{"compound": "ZrCu2P2", "space_group": "P-3m1", "system": "(01-11) surface", "method": "learned potential, on a structure that it relaxed and DFT didn't", "H adsorption energy from a machine-learned potential (structure relaxed with the same potential) [eV]": 0.71, "MLIP adsorption energy of CH3 (MLIP-relaxed structure) [eV]": 1.24, "ΔE_H* − ΔE_CH3* (ML potential, structure optimized with the same potential) [eV]": -0.52}
{"compound": "KHf2N3", "space_group": "P-3m1", "method": "r²SCAN", "E_form [eV atom⁻¹]": -1.61}
{"compound": "CuI with 10^16 lithium dopant atoms per cubic centimetre, synthesized at 150 °C with the anion share set to 0.8", "method": "HSE (33% exact exchange) defect energies in mass action", "decimal logarithm of the hole number density per cubic centimetre": 19.97}
{"compound": "CuFe2S6", "space_group": "P21/c, monoclinic", "method": "r²SCAN+rVV10", "calculated density [g/cc]": 4.74, "cohesion energy [eV atom⁻¹]": 4.00, "DOS(EF) [per eV per atom]": 0.333}
{"compound": "AgAsSr", "space_group": "P63/mmc, hexagonal", "method": "HSE", "calculated band gap Eg [eV]": 0.43}
{"compound": "SrNi2As2", "space_group": "I4/mmm", "method": "r²SCAN", "mean atomic volume [Å³/atom]": 18.2}
{"compound": "0.12% Sb-doped Ag with 80 nm grains and Σ5(100) twist GBs", "method": "GGA-PBE", "E_segr [eV]": -0.0260}
{"compound": "M'-O4TaTm", "system": "(010) surface", "method": "the study of adsorption in HSE06+D4 (starting from r²SCAN's structures)", "HSE06-D4 adsorption energy of OH [eV]": 2.12}
{"compound": "CH3|Ge1Si2Ge1|CH3 at −2% strain with 5×10¹² holes per cm²", "method": "VASP (PBE, rigid bands)", "Stark shift of the band gap [meV]": -60, "gate electrode voltage [V]": 0.793, "capacitive equivalent thickness [nm]": 1.83}
{"compound": "Mg2O7P2", "space_group": "P21/c, monoclinic", "method": "r²SCAN", "calculated band gap Eg [eV]": 6.40}
{"compound": "Hf4N3Pb2", "space_group": "P63mc, hexagonal", "method": "the learned potential PET-MAD, at its own relaxed structure and not DFT's", "mean atomic volume of the MLFF-optimized structure [Å³/atom]": 17.41, "MLFF-predicted E_form after MLFF relaxation [eV atom⁻¹]": -1.246, "MLIP energy above competing phases (MLIP-relaxed structures) [meV atom⁻¹]": 52}
{"compound": "Sn incorporated into Al25Ga22In1N48", "method": "Our DFT code (r²SCAN, Freysoldt)", "depth of the thermodynamic transition level ε(+/−) [eV]": -0.190, "correlation energy (U) [eV]": 0.464, "E_opt [eV]": 1.03}
{"compound": "As6Hg5In5Se4", "space_group": "P-4m2, tetragonal", "system": "(001) surface", "method": "GGA-PBE", "E_surf [J/m^2]": 0.13}
{"compound": "SeTl", "space_group": "Fm-3m, cubic", "system": "(111) surface", "method": "GGA-PBE", "vacuum work function [eV]": 4.12}
{"compound": "Cd7LiO32PdRh15", "space_group": "Cm, monoclinic", "system": "gap: HSE06, wavelength: 589, thickness: 500", "method": "r²SCAN with independent particles and HSE06's gap, where absorption reaches 1 per μm", "E(α = 1 μm⁻¹) [eV]": 1.78}
{"compound": "ZrSnBr6", "space_group": "R-3", "method": "r²SCAN+rVV10", "mean atomic volume [Å³/atom]": 31.5}